Crystal, System, Theory, "Shortest interfacial Si-Cu bond, adsorbate Si to substrate Cu [angstrom]", "Shortest interfacial N-Cu bond, adsorbate N to substrate Cu [angstrom]", "Shortest interfacial H-Cu bond, adsorbate H to substrate Cu [angstrom]", Largest adsorption-induced change in Si-H bond length [angstrom], Largest adsorption-induced change in Si-N bond length [angstrom], Largest adsorption-induced change in C-N bond length [angstrom]
SiH3(NEt2) adsorbed on bare Cu(111), "coverage 1.14 per nm², intact", r2SCAN+rVV10, 2.32, 2.22, 1.62, 0.185, 0.074, 0.026